Task: estimate the r2SCAN+rVV10 result for the band of the C-H stretch of CH3 bonded to N (the lower in wavenumber of 2 such; 2 modes per cell) at the reacting site after the step SiMe3(NMe2) → SiMe3* + NMe2* on bare Rh(111) (1.0 nm² cell) (remark: such values missed their lab check in r2SCAN+rVV10; the product may have lower forms).
Answer: harmonic wavenumber of the lowest mode in the band 2830 cm-1 and harmonic frequency ω of the band's highest-frequency mode 2839 cm-1

Task: estimate the r2SCAN+rVV10 result for the band of the Si-O stretch of OH bonded to Si (mixed with the motion of the slab's own bonds; 2 modes per cell) at the reacting site before the step O-HfCl3* + NH3 → O-HfCl2(NH2)* + HCl (earlier: HfCl4 binds at O-H and loses Cl as HCl) on α-cristobalite SiO2(101) surface with 4.9 single silanol groups per nm² (slab model with a cell area of 1.6 nm²) (remark: such values missed their lab check in r2SCAN+rVV10).
Answer: harmonic wavenumber of the lowest mode in the band 967 cm-1, harmonic frequency ω of the band's highest-frequency mode 988 cm-1, harmonic vibrational frequency for an electric field normal to the surface 973 cm-1 and ν̃_harm for in-plane polarised light 983 cm-1

Task: estimate the r2SCAN+rVV10 result for the band of the rock of CH3 bonded to C (the 3rd highest in wavenumber of 4 such; 2 modes per cell) at the reacting site before the step ZnEt* → Zn* + Et* (earlier: ZnEt2 dissociates at its bond to Et) on bare Ru(0001) (1.0 nm² cell) (remark: such values missed their lab check in r2SCAN+rVV10).
Answer: harmonic wavenumber of the lowest mode in the band 991 cm-1 and harmonic frequency ω of the band's highest-frequency mode 997 cm-1

Q: What does r2SCAN+rVV10 give for the band of the rock of CH3 bonded to N (mixed with the antisymmetric deformation of CH3 bonded to N; the highest in wavenumber of 3 such; 4 modes per cell) at the reacting site after the step Hf(NMe2)4 → Hf(NMe2)3* + NMe2* on Ge(100)-p(2×2) (clean, buckled dimers) (slab model with a cell area of 1.3 nm²) (remark: the product may have lower forms)?
A: The harmonic wavenumber of the lowest mode in the band is 1236 cm-1 and the harmonic frequency ω of the band's highest-frequency mode is 1280 cm-1.

Q: What does r2SCAN+rVV10 give for the band of the Al-O stretch of OH bonded to Al (2 modes per cell) at the reacting site after the step O-H* + HfCl4 → O-HfCl3* + HCl on AlN(10-10) surface with each top-layer Al capped by one OH and each top-layer N by one H (slab model with a cell area of 0.9 nm²) (remark: the product may have lower forms)?
A: The harmonic wavenumber of the lowest mode in the band is 800 cm-1 and the harmonic frequency ω of the band's highest-frequency mode is 825 cm-1.

Task: estimate the r2SCAN+rVV10 result for the band of the rock of NH2 bonded to Si (the lower in wavenumber of 2 such; 2 modes per cell) at the reacting site after the step N-H* + MoF6 → N-MoF5* + HF on β-phase Si3N4 (0001) surface with areal densities of 6.0 NH2/nm² and 6.0 NH/nm² (slab model with a cell area of 1.5 nm²) (remark: such values missed their lab check in r2SCAN+rVV10; other bonds also changed, which the equation doesn't show; the product may have lower forms).
Answer: harmonic wavenumber of the lowest mode in the band 806 cm-1 and harmonic frequency ω of the band's highest-frequency mode 839 cm-1

Q: What does r2SCAN+rVV10 give for the band of the antisymmetric deformation of CH3 bonded to N (4 modes per cell) at the reacting site after the step SiMe3(NMe2) → SiMe3* + NMe2* on uncovered (111) face of gold (slab model with a cell area of 1.2 nm²) (remark: such values missed their lab check in r2SCAN+rVV10; the real surface's full reconstruction is left out; the product may have lower forms)?
A: The harmonic wavenumber of the lowest mode in the band is 1420 cm-1 and the harmonic frequency ω of the band's highest-frequency mode is 1473 cm-1.

Task: estimate the r2SCAN+rVV10 result for the band of the bend of CH bonded to two C and Ru (the 5th highest in wavenumber of 6 such; 7 modes per cell) at the reacting site after the step Ru(EtCp)2 → C14H17Ru* + H* (Ru(EtCp)2 dissociates at a C-H bond of an ethyl's CH3) on Ir(111) with 0.25 ML of O in fcc hollows, (2×2) (slab model with a cell area of 1.0 nm²) (remark: such values missed their lab check in r2SCAN+rVV10; the product may have lower forms).
Answer: harmonic wavenumber of the lowest mode in the band 833 cm-1 and harmonic frequency ω of the band's highest-frequency mode 930 cm-1

Q: What does r2SCAN+rVV10 give for the band of the rock of CH3 bonded to N (mixed with the antisymmetric N-C stretch of CH3 bonded to N; the 3rd highest in wavenumber of 3 such; 2 modes per cell) at the reacting site after the step SiMe3(NMe2) → SiMe3* + NMe2* on O-covered W(110) (2×1, 0.5 ML, threefold hollows) (slab model with a cell area of 1.1 nm²) (remark: such values missed their lab check in r2SCAN+rVV10; the product may have lower forms)?
A: The harmonic wavenumber of the lowest mode in the band is 1081 cm-1 and the harmonic frequency ω of the band's highest-frequency mode is 1102 cm-1.

Q: What does r2SCAN+rVV10 give for the band of the bend of SiH bonded to Ge and two Si (2 modes per cell) at the reacting site after the step Ge2H6(g) → Ge2H5* + H* (at the two atoms of one dimer (bare Si and bare Ge)) on (2×1) reconstruction of clean Si(001) (slab model with a cell area of 2.4 nm²) (remark: the product may have lower forms)?
A: The harmonic wavenumber of the lowest mode in the band is 603 cm-1 and the harmonic frequency ω of the band's highest-frequency mode is 625 cm-1.

Task: estimate the r2SCAN+rVV10 result for the band of the antisymmetric Si-C stretch of CH3 bonded to Si (mixed with the rock of CH3 bonded to Si; 2 modes per cell) at the reacting site after the step SiMe3(NMe2) → SiMe3* + NMe2* on adsorbate-free monoclinic ZrO2(-111) (slab model with a cell area of 1.3 nm²) (remark: such values missed their lab check in r2SCAN+rVV10; the product may have lower forms).
Answer: harmonic wavenumber of the lowest mode in the band 679 cm-1 and harmonic frequency ω of the band's highest-frequency mode 685 cm-1

Q: What does r2SCAN+rVV10 give for the band of the bend of NH bonded to three Ti (the 3rd highest in wavenumber of 3 such; 11 modes per cell) on TiN(111), with a full layer of NH in the places of the next N (0.9 nm² cell) (remark: such values missed their lab check in r2SCAN+rVV10; an idealized termination)?
A: The harmonic wavenumber of the lowest mode in the band is 470 cm-1 and the harmonic frequency ω of the band's highest-frequency mode is 525 cm-1.

Q: What does r2SCAN+rVV10 give for the band of the O-H stretch of OH bonded to two Hf (2 modes per cell) at the reacting site after the step O-H* + O-HfCl3* → (O)2HfCl2* + HCl (earlier: HfCl4 binds at O-H and loses Cl as HCl) on amorphous HfO2 with 6.7 OH/nm² (slab model with a cell area of 1.2 nm²) (remark: such values missed their lab check in r2SCAN+rVV10; one small patch, and a learned potential made the glass; the product may have lower forms)?
A: The harmonic wavenumber of the lowest mode in the band is 3774 cm-1 and the harmonic frequency ω of the band's highest-frequency mode is 3793 cm-1.

Task: estimate the r2SCAN+rVV10 result for the band of the rock of CH3 bonded to Si (mixed with the antisymmetric Si-C stretch of CH3 bonded to Si; the 3rd highest in wavenumber of 3 such; 2 modes per cell) at the reacting site after the step SiMe3(NMe2) → SiMe3* + NMe2* on bare β-Ga2O3(010) (1.4 nm² cell) (remark: such values missed their lab check in r2SCAN+rVV10; the product may have lower forms).
Answer: harmonic wavenumber of the lowest mode in the band 672 cm-1 and harmonic frequency ω of the band's highest-frequency mode 691 cm-1